First-principles data

Q: What does r2SCAN+rVV10 give for K2AgPS4 [P-1, No. 2]?
A: The dNN(P–S) is 2.03 Å, the dNN(Ag–S) is 2.46 Å and the dNN(K–S) is 3.11 Å.

Q: What does r2SCAN+U give for Mn3Ti5O16 [Cm, No. 8]?
A: The dNN(Mn–O) is 1.87 Å and the dNN(Ti–O) is 1.89 Å.

Task: estimate the DFT (r2SCAN) result for RhPtB [Pmn21, No. 31].
Answer: dNN(Rh–B) 2.10 Å and dNN(Pt–B) 2.15 Å

Task: estimate the r2SCAN+rVV10 result for C22H16Cd3N30S6 [P-1, No. 2].
Answer: dNN(C–H) 1.08 Å, dNN(C–N) 1.17 Å, dNN(C–S) 1.62 Å and dNN(Cd–N) 2.20 Å

Q: What does DFT (r2SCAN) give for LiMg2Ag [Fm-3m, No. 225]?
A: The dNN(Li–Mg) is 2.88 Å and the dNN(Mg–Ag) is 2.88 Å.

Q: What does r2SCAN+rVV10 give for NaPdBr4 [P21/c, No. 14]?
A: The dNN(Pd–Br) is 2.48 Å and the dNN(Na–Br) is 2.90 Å.

Task: estimate the r2SCAN+rVV10 result for Pu2OBr8 [Immm, No. 71].
Answer: dNN(Pu–O) 2.02 Å and dNN(Pu–Br) 2.63 Å

Task: estimate the r2SCAN+U+rVV10 result for NiGa2Cl8 [C2/c, No. 15].
Answer: dNN(Ga–Cl) 2.13 Å and dNN(Ni–Cl) 2.41 Å

Task: estimate the DFT (r2SCAN) result for Cs4SrCd3F12 [Im-3m, No. 229].
Answer: dNN(Cd–F) 2.19 Å, dNN(Sr–F) 2.36 Å and dNN(Cs–F) 3.21 Å

Q: What does r2SCAN+rVV10 give for TlEu2Br6 [P-31m, No. 162]?
A: The dNN(Eu–Br) is 2.92 Å and the dNN(Tl–Br) is 3.27 Å.

Q: What does DFT (r2SCAN) give for Mg3Pt2Si2 [Pbcm, No. 57]?
A: The dNN(Pt–Si) is 2.36 Å and the dNN(Mg–Si) is 2.75 Å.

Q: What does DFT (r2SCAN) give for CaCo2Sn2 [C2/m, No. 12]?
A: The dNN(Co–Sn) is 2.55 Å and the dNN(Ca–Co) is 3.24 Å.

Task: estimate the r2SCAN+rVV10 result for NiPt2Te6 [C2/m, No. 12].
Answer: dNN(Ni–Te) 2.58 Å and dNN(Pt–Te) 2.67 Å

Q: What does DFT (r2SCAN) give for CsLa(SO4)2 (caesium lanthanum sulfate) [P21/c, No. 14]?
A: The dNN(S–O) is 1.47 Å, the dNN(La–O) is 2.48 Å and the dNN(Cs–O) is 3.20 Å.

Q: What does r2SCAN+U give for Fe2O(CO3)2 [P21/c, No. 14]?
A: The dNN(C–O) is 1.28 Å and the dNN(Fe–O) is 1.77 Å.

Task: estimate the r2SCAN+rVV10 result for CaSb2 (calcium diantimonide) [Pnma, No. 62].
Answer: closest Sb–Sb contact distance 2.90 Å and dNN(Ca–Sb) 3.29 Å

Q: What does r2SCAN+rVV10 give for Cs3K2InCl6 [C2/m, No. 12]?
A: The dNN(K–Cl) is 3.14 Å, the dNN(In–Cl) is 3.19 Å and the dNN(Cs–Cl) is 3.41 Å.

Q: What does DFT (r2SCAN) give for Nb12MnAl3 [Pmmm]?
A: The closest Nb–Nb contact distance is 2.51 Å, the dNN(Nb–Al) is 2.87 Å and the dNN(Nb–Mn) is 2.87 Å.

Task: estimate the r2SCAN+rVV10 result for CsTiPo2 [C2/c, No. 15].
Answer: dNN(Ti–Po) 2.75 Å and dNN(Cs–Po) 3.96 Å

Q: What does DFT (r2SCAN) give for TiPtZn [Cmcm, No. 63]?
A: The closest Zn–Zn contact distance is 2.57 Å and the dNN(Ti–Pt) is 2.62 Å.

Task: estimate the r2SCAN+rVV10 result for C9H10ClNO3 [Cc, No. 9].
Answer: dNN(H–O) 0.98 Å, dNN(H–N) 1.01 Å, dNN(C–H) 1.08 Å, dNN(C–O) 1.25 Å, closest C–C contact distance 1.39 Å and dNN(C–Cl) 1.81 Å

Task: estimate the DFT (r2SCAN) result for Mg2Al3TiS8 [R-3m].
Answer: dNN(Mg–S) 2.41 Å, dNN(Al–S) 2.43 Å and dNN(Ti–S) 2.49 Å

Q: What does DFT (r2SCAN) give for AgGeSbO5 [C2/c, No. 15]?
A: The dNN(Ge–O) is 1.76 Å, the dNN(Sb–O) is 1.95 Å and the dNN(Ag–O) is 2.35 Å.

Task: estimate the r2SCAN+rVV10 result for C18H12ClCu2N4O2 [Ama2].
Answer: dNN(C–H) 1.08 Å, dNN(C–O) 1.28 Å, dNN(C–N) 1.33 Å, dNN(Cu–N) 1.88 Å and dNN(H–Cl) 2.46 Å

Q: What does DFT (r2SCAN) give for La2RhPt [Amm2, No. 38]?
A: The dNN(La–Rh) is 2.92 Å and the dNN(Rh–Pt) is 3.00 Å.

Task: estimate the r2SCAN+U result for NaIn2CrF6 [Fm-3m, No. 225].
Answer: dNN(Cr–F) 1.92 Å, dNN(Na–F) 2.28 Å and dNN(In–F) 2.98 Å

Q: What does r2SCAN+rVV10 give for CsRbCa2P2 [P4mm, No. 99]?
A: The dNN(Ca–P) is 2.88 Å, the dNN(Cs–P) is 3.51 Å and the dNN(Rb–P) is 3.53 Å.

Q: What does DFT (r2SCAN) give for Ti2CuAg [P4mm, No. 99]?
A: The dNN(Ti–Cu) is 2.63 Å, the dNN(Cu–Ag) is 2.69 Å and the dNN(Ti–Ag) is 2.77 Å.

Task: estimate the DFT (r2SCAN) result for BaCaAgAu [Amm2, No. 38].
Answer: dNN(Ag–Au) 2.89 Å, dNN(Ca–Ag) 3.18 Å and dNN(Ba–Au) 3.29 Å

Task: estimate the r2SCAN+rVV10 result for Na2SnGeBr6 [R3, No. 146].
Answer: dNN(Ge–Br) 2.59 Å, dNN(Sn–Br) 2.78 Å and dNN(Na–Br) 2.87 Å

Q: What does r2SCAN+rVV10 give for CaGa2Sb2 [P63/mmc, No. 194]?
A: The closest Ga–Ga contact distance is 2.44 Å, the dNN(Ga–Sb) is 2.69 Å and the dNN(Ca–Sb) is 3.21 Å.

Task: estimate the r2SCAN+rVV10 result for C9H10N4O3 [P-1, No. 2].
Answer: dNN(H–N) 1.03 Å, dNN(C–H) 1.08 Å, dNN(C–N) 1.15 Å and dNN(C–O) 1.23 Å